Simulation summary

## Ge(111) with a single hydrogen atom chemisorbed on each first-layer germanium atom, etch step (*Ge)GeCl3 + H2O(g) → *GeH + GeCl3(OH)(g) (H2O breaking the last Ge-Ge back bond), 1.25 nm² surface cell
r2SCAN+rVV10 results
r(Ge–H) (newly formed bond, product): 1.54 Å

## beryllium (Be) in P63/mmc, shear plane (10-10), shear direction [-12-10], remaining stresses zero
DFT-r2SCAN results
true (Cauchy) shear stress when sheared by 14.9%: 14.4 GPa
true (Cauchy) shear stress when sheared by 16.2%: 14.2 GPa
true (Cauchy) shear stress when sheared by 17.5%: 13.8 GPa

## the reaction cyclo[CCCH2CH2CH(O)CCHCH]* → CHCHCCH(O)CH2CH2CC* on Ir(100)
optB88-vdW//rev-vdW-DF2 results
remark: the same calculation in rev-vdW-DF2 missed its lab check
forward barrier E_a,fwd, referenced to the adsorbed reactant: 0.74 eV

## bare Mo(110) surface, band of the Mo-F stretch of F bonded to Mo and W (one mode per cell) at the reacting site before the step WF4* → WF3* + F* (earlier: WF6 dissociates at its bond to F, then the fragment gives F to the face), cell area 1.1 nm²
r2SCAN+rVV10 results
mean bond length ⟨r⟩ of the stretching bonds: 2.156 Å
k_∥ (Cartesian, interatomic, along the bond): 5.5 eV/Å²

## reaction of adsorbed TiCl4 with adsorbed Si to form adsorbed TiCl3 and adsorbed SiCl on Si/Ti-terminated Ti5Si3(0001)
rev-vdW-DF2 results
remark: this method puts whole depositions too far uphill; the program warned about an electronic state
reaction energy at infinite separation of the adsorbed species: -0.82 eV

## HfZrO4 in Pc, C on O's site next to Ta on Hf's site, polar orthorhombic phase, Hf and Zr in alternate (001) planes, charge -1, on the O site with 2 Hf at 2.12 to 2.24 Å and 2 Zr at 2.15 to 2.26 Å, atom: Ta with 1 C at 1.94 Å and 6 O at 2.00 to 2.29 Å, part of the defect
r2SCAN ΔSCF results
remark: such values missed their lab check, which had only other elements; the frozen core may make Ta's shifts 10 to 20% too large
Ta 4f XPS chemical shift vs. Ta on the Hf site (q = +1): -1.88 eV
initial-state component of the Ta 4f XPS chemical shift, referenced to tantalum substituting for hafnium in the +1 charge state: -1.56 eV
core-hole screening contribution to the Ta 4f binding-energy shift with respect to substitutional Ta_Hf with charge +1: -0.32 eV

## the reaction TaBr5* → TaBr4* + Br* on Al-terminated Al3Ta(110) precovered with 5.0 C2H5 per nm², 1.4 nm² cell
r2SCAN+rVV10//rev-vdW-DF2 results
remark: the same calculation in rev-vdW-DF2 missed its lab check on clean surfaces' barriers; the layer rearranges into a higher form than its reference, and a lower one may exist
forward barrier E_a,fwd, referenced to the adsorbed reactant: 0.60 eV
transition-state level on the energy profile, with the gas-phase reactant as zero: 0.04 eV

## MgZnO2(Pmc21):Ga_Zn 6.25%, 1.3×10²¹ cm⁻³, chemically ordered alloy, periodic neutral impurities, r2SCAN lattice of the undoped host, spin-orbit coupling neglected
HSE06 on r2SCAN geometries results
remark: this method missed its lab check
electron optical effective mass along a from the rigid bands of the pristine host at equal carrier density: 0.480 m_0
Drude optical mass parallel to b for the undoped host bands rigidly filled with the same number of conduction electrons: 0.496 m_0
free-carrier optical mass for light polarised along c (rigid-band host, equal electron concentration): 0.488 m_0

## wurtzite AlN with Zn on 8.33% of the cation sites and Ti on 8.33% of the cation sites, (0001) film at +2% biaxial strain, one quasi-random Al40Zn4Ti4N48 cell, uniform polarization reversal through the layered hexagonal structure
r2SCAN+rVV10 results
average displacement of the anions with respect to the cations: 1.074 Å
effective charge of an anion over its travel: -3.05 e

## F-43m AlSb containing 2.7×10²⁰ cm⁻³ of Ge_Sb defects (1.56% of Sb sites), without spin-orbit coupling, r2SCAN+rVV10 cell size and shape kept as before doping, periodically spaced neutral dopants
LAK on r2SCAN geometries results
remark: the same calculation in HSE06 missed its lab check
m*_opt (holes): 0.412 m_0
unscreened Drude plasma energy: 0.947 eV

## amorphous In-Ga-Zn-O (In:Ga:Zn = 2:1:3), Zn atom (bonded to 4 O; 3.65 Å from the defect) at interstitial H (charge -1; as H on metal; nearest metals Zn at 1.7 Å, Zn at 1.7 Å, Zn at 2.5 Å, Zn at 2.7 Å and In at 3.0 Å)
DFT-r2SCAN results
remark: not checked against measurements; a learned potential made the glass; usually not the lowest form at this charge; includes a lasting rearrangement of the glass; without the cell's charged background, about 0.2 eV higher per unit of positive charge; with the core hole its sign may differ
Zn 1s binding energy shift without final-state effects, relative to the Zn average in the defect-free film: -0.06 eV
Zn 1s BE shift (initial state only, same atom, defective minus pristine): 0.05 eV

## unpassivated surface of amorphous InGaZnO4, etch step *GaF + HF(g) → *GaF-F + H (on 1 O), where F is shared with In (HF splitting its H-F bond; once the site has reacted with 1 HF), at a site with one Ga that starts bonded to O at 1.87, O at 1.89, O at 1.90, O at 1.94 and F at 2.20 Å, 1.16 nm² cell
RPBE//r2SCAN+rVV10 results
remark: not checked against measurements; a barrierless path may exist; a higher saddle may lie on the way; one patch of a glass that a learned potential made; the reference surface relaxed to a lower form; the saddle covers only a later part of the step
activation barrier with respect to the path's initial configuration: 0.23 eV
E(TS) − E(separated reactants): -0.55 eV
overall energy barrier (largest rise from any state to a later one): 0.32 eV

## Ge dangling bond back-bonded to three Ge atoms near the HfO2/Ge(001) interface, 0.7 Å into the Ge from interface 2, the lower (001) face of Ge against HfO2, total charge 0, reaction: Ge-H + HF → Ge-F + H2
HISS results
remark: one path at one site in one model; an end point may not be fully relaxed; the path dips below its start; not checked against measurements
ΔE_rxn: 0.37 eV

## adsorbed NH3 on Al-terminated Ni2Al3(10-11)
optB88-vdW//rev-vdW-DF2 results
remark: the same calculation in rev-vdW-DF2 missed its lab check on binding energies
Gibbs adsorption energy within the harmonic approximation at 200 °C and 10 Pa: 0.00 eV
Gibbs adsorption energy within the harmonic approximation at 300 °C and 10 Pa: 0.21 eV
Gibbs adsorption energy within the harmonic approximation at 400 °C and 10 Pa: 0.43 eV

## aluminum nitride (AlN), (V_Al–V_N) defect complex, net spin moment: 0 μB for charge +2, 1 μB for charge +1
DFT-r2SCAN results
remark: the spin is unsure; may be a broken-symmetry spin state; such values missed their lab check
emission FWHM at 0 K for electron capture in charge state +2: 0.44 eV

## amorphous In2O3, In atom (bonded to 6 O; 3.31 Å from the defect) at interstitial H (charge -1; as a hydroxyl; nearest metals In at 2.5 Å, In at 2.6 Å, In at 2.8 Å, In at 2.9 Å and In at 3.3 Å)
DFT-r2SCAN results
remark: such values missed their lab check, which had only other elements; a learned potential made the glass; it may ionize in a larger cell; metals trap two of the electrons, and in HSE06 such forms are almost never as stable as charge +1; the sign means little, as η is near 1
nuclear quadrupole interaction constant C_Q(¹¹⁵In): 206 MHz
EFG asymmetry parameter η: 0.92

## amorphous In-Ga-Zn-O (In:Ga:Zn = 3:2:1), In atom (bonded to 6 O; 3.78 Å from the defect) at an O vacancy with one H 2.3 Å away (charge -1; as H on metal; the missing O was bonded to 2 In and 2 Ga; the metals nearest to the vacant site are In at 1.8 Å, Ga at 2.2 Å, In at 2.4 Å, Ga at 2.4 Å and In at 2.8 Å)
DFT-r2SCAN results
remark: such values missed their lab check, which had only other elements; a learned potential made the glass; metals trap two of the electrons, and in HSE06 such forms are almost never as stable as charge +1
nuclear quadrupole interaction constant C_Q(¹¹⁵In): 264 MHz
EFG asymmetry parameter η: 0.23

## cubic yttrium(III) oxide in Ia-3, Hf_Y defect, charge 0, spin 1/2, on the Y site with 6 O at a mean 2.28 Å, about C1 symmetry, nucleus: Y with 6 O at 2.23 to 2.43 Å, with the most spin
DFT-HSE06 results
remark: hardly checked against measurements for such a metal; the orbital term is left out, and may be large; the isotropic part lacks core polarization
smallest-magnitude principal component of A(⁸⁹Y): -32.0 MHz
intermediate-magnitude principal component of A(⁸⁹Y): -33.4 MHz
largest-magnitude principal component of A(⁸⁹Y): -43.2 MHz

## bare Ti(0001) surface, reaction WF6 → WF5* + F* (dissociative adsorption), 1.19 nm² surface cell
r2SCAN+rVV10 results
remark: this method missed its lab check on barriers; a lower path may exist; no saddle was found; r2SCAN+rVV10's magnetism here may be an artefact; the barrier from the intact adsorbed state is unknown
barrier height with respect to the start of the path: 0.00 eV

## an N vacancy near the interface of pseudomorphic Al0.5Ga0.5N on GaN(0001), 1.5 Å into the Al0.5Ga0.5N from interface 2, the N face, (000-1), of GaN against Al0.5Ga0.5N, at a site bonded to 2 Al + 2 Ga
DFT-HSE06 results
remark: one site in one model; a metastable level; this method missed its lab check
defect transition level (+2/+1) above E_V of Al0.5Ga0.5N: 0.76 eV
CTL (+2/+1) depth below the Al0.5Ga0.5N CBM: 3.39 eV

## hydroxyl-terminated wurtzite ZnO(0001) with bridging OH at a surface density of 5.6 nm⁻², C atom (bonded to O and Mo, and to O of the surface) of intact adsorbed Mo(CO)6, surface coverage 0.92 nm⁻²
r2SCAN ΔSCF on r2SCAN+rVV10 geometries results
remark: not checked against measurements; the slab has an unscreened polarization field; a bond of the surface opens
initial-state part of the C 1s shift (relative to C bonded to O and Mo in gaseous hexacarbonylmolybdenum): -2.21 eV

## non-crystalline In-Ga oxide of metal composition In:Ga = 1:1, hydroxyl's H at interstitial H (charge -1; with two electrons trapped on metals)
DFT-r2SCAN results
remark: such values missed their lab check, which had only other elements; a learned potential made the glass; some sites may ionize in a larger cell; some sites aren't minima in HSE06; most sites include a lasting rearrangement of the glass; most sites are probably less stable than at charge +1
average absolute quadrupolar coupling constant C_Q of H-2, 7 sites with its O bonded to 3 In: 0.237 MHz
mean magnitude of the ²H quadrupolar coupling constant C_Q over the 7 sites whose O is bonded to 1 In and 1 Ga: 0.235 MHz

## bare rutile TiO2(110), ordered monolayer of the carboxylic acid C5H10O2 (R-COOH → RCOO* + H*, R = butyl, H* on a surface anion), 2.61 molecules per nm², 1 per cell
rev-vdW-DF2 results
remark: sensitive to the slab's thickness
number of gauche defects in the tails: 0 per cell
number of adsorbate–surface bonds averaged over the molecules: 2 per molecule
average O–Ti bond length (molecule–surface): 2.08 Å

## pristine Ni(111), C atom (in C2H5Zn; bonded to 3 H and C) of the adsorbed product of the step ZnEt2 → ZnEt* + Et*, surface coverage 1.20 nm⁻²
PBEsol ΔSCF on r2SCAN+rVV10 geometries results
remark: its lab check passed, but had no case like this; the product may have lower forms; the hole is probably overscreened in this small cell; a charge-transfer final state, so the main line may lie higher
BE(C 1s) relative to the Fermi edge with single-line experimental calibration: 284.18 eV

## bare m-HfO2(001) surface, surface Hf atom (bonded to 6 O; 0.9 Å below the adsorbate-free surface's top heavy atom) beside intact adsorbed hexafluorobutadiene, surface coverage 0.95 nm⁻²
PBEsol ΔSCF on r2SCAN+rVV10 geometries results
remark: its lab check passed, but had no case like this; the surface is metastable, as it has a lower form; at best metastable, as a reacted form is lower; a bond of the surface opens; less sure for a transition metal in a compound
binding energy offset of the hafnium 4f7/2 photoemission peak from the substrate's own peak: 0.04 eV

## initially bare Ru(10-10), then modified (added O: 2.2 per nm²), recoil ejection of O from the surface, kick along the outward normal to the O atom, which has 3 O-Ru bonds to the surface and is outermost, 0.92 nm² cell at 0 K, one trajectory after a recoil of 6.315 eV
r2SCAN molecular dynamics results
m(O) within the atomic spheres at t = 6.38 fs: 0.01 Bohr magnetons
m(O) within the atomic spheres at t = 14.24 fs: 0.83 Bohr magnetons
m(O) within the atomic spheres at t = 24.53 fs: 1.12 Bohr magnetons
m(O) within the atomic spheres at t = 37.46 fs: 1.28 Bohr magnetons
m(O) within the atomic spheres at t = 55.93 fs: 1.38 Bohr magnetons
m(O) within the atomic spheres at t = 76.79 fs: 1.42 Bohr magnetons

## shorted metal/Al0.67Sc0.33N/metal structure ((0001)-oriented wurtzite film, Ru(0001) electrodes), 8 cation planes thick, ordered alloy with zigzag chains of the rarer cation, hcp Ru strained to fit the film, abrupt single-domain model, with 1/3 N added for each outermost cation at its top interface, polarized toward the top interface
r2SCAN+rVV10 results
remark: not checked against measurements; includes any change in the interface's reconstruction
uncorrected reaction energy for N uptake by the stoichiometric interface from N2 at 0 K: -1.21 eV per N added

## SiH3CH3(ads) → CH3(ads) + SiH3(ads) on Si-terminated TiSi2(111) (C54 phase) precovered with 8.8×10¹⁴ Si atoms/cm², surface cell area 1.36 nm²
optB88-vdW//rev-vdW-DF2 results
remark: the same calculation in rev-vdW-DF2 missed its lab check on clean surfaces' barriers; it binds differently on the clean surface
ΔE_a,app (covered − clean), with gas-phase reference states: 0.86 eV

## ordered Ga0.75Al0.25P in P-43m, Sn_Al defect, ordered compound, μ_i set to the pure elements
DFT-HSE06 results
remark: not checked against measurements
defect formation energy at mid-gap: 1.69 eV
most stable charge state with the Fermi level at midgap: 1 e
formation energy (charge +1, Fermi level at VBM): 0.55 eV

## substitution step from [Te(C3H2O4)(OH)5]⁻ to [TeO(C3H3O4)2(OH)3]⁻ in water (C3H4O4 consumed, H2O released), ligand, in any protonation state: malonate
r2SCAN-D4/SMD//B3LYP-D4 with no outer waters results
remark: not checked against measurements, and ωB97M-V/SMD's mean absolute error on binding constants is 9.3 log units
decadic logarithm of K_eq at 25 °C: -4.5

## α-cristobalite SiO2(101) surface with 4.9 single silanol groups per nm², band of the symmetric C-H stretch of CH3 bonded to Si (3 modes per cell) at the reacting site before the step O-SiMe3* + BCl3 → O-BCl2* + SiMe3Cl (earlier: SiMe3(NMe2) binds at O-H and loses NMe2 as HNMe2), cell area 1.6 nm²
rev-vdW-DF2 results
mean bond length ⟨r⟩ of the stretching bonds: 1.103 Å

## dissociation of adsorbed Co(CH2CHCH2)(CO)3 into Co(CH2CHCH)(CO)3* and H* on the Co/Si-terminated (100) surface of CoSi at a H precoverage of 15.4 nm⁻², surface cell area 1.56 nm²
rev-vdW-DF2 results
remark: this method missed its lab check on clean surfaces' barriers
transition-state level on the energy profile, with the gas-phase reactant as zero: -0.06 eV
ΔE_a,app (covered − clean), with gas-phase reference states: 1.40 eV